Calculated properties

otherwise H-covered Si(001)-(2×1) with an in-plane strain of +3.0%, reaction Cl* + H* → HCl(g) (recombinative desorption) with one atom from each of two neighbouring top atoms that aren't dimerised (SiH-Cl and SiH-H), periodic surface cell, 2.51 nm²; transition-state theory on r2SCAN+rVV10 (remark: this method missed its lab check on barriers; a lower path may exist); base-10 logarithm of the barrier-crossing rate constant in s⁻¹ at 400 °C -2.8; base-10 logarithm of the barrier-crossing rate constant in s⁻¹ at 600 °C 0.8; base-10 logarithm of the barrier-crossing rate constant in s⁻¹ at 800 °C 3.1; base-10 logarithm of the barrier-crossing rate constant in s⁻¹ at 1000 °C 4.7
otherwise bare Si(001)-(2×1), reaction PH2* → PH* + H* (decomposition of an adsorbed fragment; the group's H moves to a surface Si atom that is two bonds from its site, and its P atom bonds to a surface Si atom that is two bonds from its site) at the two atoms of one dimer (Ge-PH2 and Ge-H), periodic surface cell, 2.36 nm²; transition-state theory on r2SCAN+rVV10 (remark: this method missed its lab check on barriers; a bare dimer is flat rather than buckled in some state); base-10 logarithm of the barrier-crossing rate constant in s⁻¹ at 400 °C 6.8; base-10 logarithm of the barrier-crossing rate constant in s⁻¹ at 600 °C 8.1; base-10 logarithm of the barrier-crossing rate constant in s⁻¹ at 800 °C 9.0; base-10 logarithm of the barrier-crossing rate constant in s⁻¹ at 1000 °C 9.6
SiO2(101) surface (α-cristobalite) bearing 4.9 OH/nm² as single silanols, reaction O-Mg(C5H5)* + H2O + H2O → O-Mg(OH)* + CpH + H2O (co-reactant's ligand exchange; following O-H* + MgCp2 → O-Mg(C5H5)* + CpH; the grafted Mg is bonded to one O and one OH of the surface), periodic surface cell, 1.63 nm²; transition-state theory on rev-vdW-DF2//r2SCAN+rVV10 (remark: r2SCAN+rVV10 missed its lab check on barriers; the products lie above the transition state); base-10 logarithm of the rate constant (s⁻¹) at 100 °C, with the adsorbed state as the initial state 0.2; base-10 logarithm of the rate constant (s⁻¹) at 200 °C, with the adsorbed state as the initial state 2.7; base-10 logarithm of the rate constant (s⁻¹) at 300 °C, with the adsorbed state as the initial state 4.4; base-10 logarithm of the rate constant (s⁻¹) at 400 °C, with the adsorbed state as the initial state 5.5
Si(001)-(2×1):Cl at an in-plane strain of −3.0%, reaction C (second layer) + Si (top layer) → C (top layer) + Si (second layer) (direct exchange between the top two layers; the two bonded atoms swap places directly, with no adatom or vacancy to help), periodic surface cell, 2.22 nm²; transition-state theory on RPBE//r2SCAN+rVV10 (remark: not checked against measurements); base-10 logarithm of the barrier-crossing rate constant in s⁻¹ at 400 °C -13.1; base-10 logarithm of the barrier-crossing rate constant in s⁻¹ at 600 °C -7.0; base-10 logarithm of the barrier-crossing rate constant in s⁻¹ at 800 °C -3.1; base-10 logarithm of the barrier-crossing rate constant in s⁻¹ at 1000 °C -0.5
β-Si3N4(0001) with 6.0 surface NH2 and 6.0 surface NH species per square nanometre, reaction Mo(CO)6 → Mo(CO)5* + CO (neutral ligand's displacement), periodic surface cell, 1.50 nm²; transition-state theory on rev-vdW-DF2//r2SCAN+rVV10 (remark: not checked against measurements); base-10 logarithm of the rate constant (s⁻¹) at 300 °C, with the adsorbed state as the initial state 0.3; base-10 logarithm of the rate constant (s⁻¹) at 400 °C, with the adsorbed state as the initial state 2.1
clean Ga-adatom GaN(0001)-(2×2) surface, reaction H2O(g) → OH* + H* (dissociative adsorption; OH goes to the Ga rest atom and H to the Ga adatom) at an adatom and the nearest rest atom (bare Ga and bare Ga), periodic surface cell, 1.05 nm²; transition-state theory on r2SCAN+rVV10 (remark: this method missed its lab check on barriers); base-10 logarithm of the rate constant (s⁻¹) at 700 °C, with the adsorbed state as the initial state 10.1; base-10 logarithm of the rate constant (s⁻¹) at 900 °C, with the adsorbed state as the initial state 10.6; base-10 logarithm of the rate constant (s⁻¹) at 1100 °C, with the adsorbed state as the initial state 10.9